DFT results

crystal; system; method; maximum kinetic energy of any atom other than the PKA at a recoil energy of 35.7 eV [eV]; maximum kinetic energy of any atom other than the PKA at a recoil energy of 42.8 eV [eV]; maximum kinetic energy of any atom other than the PKA at a recoil energy of 46.9 eV [eV]; maximum kinetic energy of any atom other than the PKA at a recoil energy of 51.4 eV [eV]
WSe₂; PKA on the W sublattice, 2H polytype, bonded to 6 Se, 150-atom cell at 0 K, at r2SCAN+rVV10's lattice, kicked along [-1 0.52 0.48 0.11], 36° from pointing at a bonded neighbour, on a line that passes 0.9 Å from the W atom 3.2 Å ahead; r²SCAN molecular dynamics; 12.1; 15.4; 17.2; 19.0